At the r2SCAN+U level, KBa2Cr2F11 (space group I4/mmm) shows an avg. Bader vol. (K) of 22.9 Å³, an avg. Bader vol. (Ba) of 22.4 Å³, an avg. Bader vol. (Cr) of 7.4 Å³ and an avg. Bader vol. (F) of 15.0 Å³. At the r2SCAN+rVV10 level, KBaPS4 (space group Pnma) shows a splitting of the top two valence bands of 0.00 eV. At the DFT-r2SCAN level, Rh5Pt (space group Cmmm) (remark: metallic, and in good metals electrons carry most of the heat) shows a B/G ratio of 1.88, a longitudinal speed of sound of 5.85 km s⁻¹, a shear sound velocity of 3.26 km s⁻¹, an average sound velocity of 3.63 km s⁻¹, a Debye characteristic temperature of 449 K and a glass limit of κ_lat of 1.2 W/(m·K). At the DFT-HSE06 level, KVF4 (space group Pna21) shows a theoretical lowest direct bandgap of 3.65 eV.